Computed values

At the r²SCAN+rVV10 level, the reaction O-SiPh(OMe)2* + H2O + H2O → O-SiPh(OH)(OMe)* + MeOH + H2O (co-reactant's ligand exchange; following O-H* + SiPh(OMe)3 → O-SiPh(OMe)2* + MeOH; the grafted Si is bonded to one O of the surface) on α-cristobalite SiO2(101) with 4.9 single silanols per nm² (1.63 nm² cell) (remark: this method missed its lab check on barriers; a higher saddle may lie on the way) shows an activation barrier from the adsorbed state of 1.23 eV, an energy of the transition state above the separated reactants of -0.15 eV, a ΔE‡_rev (adsorbed products) of 0.97 eV and an energetic span δE, max(Ej − Ei) with state j after state i, desorption included of 1.42 eV. According to r²SCAN+rVV10, the reaction Si-H* + hexyne → Si-(hexyne·H)* (hexyne = 3-hexyne) on Si(100) (2×1) reconstructed surface with every dimer atom capped by one H (1.18 nm² cell) (remark: this method missed its lab check on barriers; a higher saddle may lie on the way; an unconfirmed saddle) has an Ea from the adsorbed state of 1.21 eV and a saddle-point energy relative to the isolated reactants of 0.85 eV.